Computed values

Q: What does HSE give for $\mathrm{V_{O}}$-mediated $\mathrm{Cl_{O}}$ diffusion in monoclinic ZrO$_{2}$ (path: the lowest for long-range travel within one plane, charge +3) (remark: not checked against measurements)?
A: The migration barrier is 1.94 eV.